{"formula": "γ-FeO2H", "sg": "Cmc21", "xc": "r2SCAN+U+rVV10", "second-order elastic constant C44 [GPa]": 71.6, "second-order elastic constant C55 [GPa]": 73.7, "second-order elastic constant C66 [GPa]": 18.3}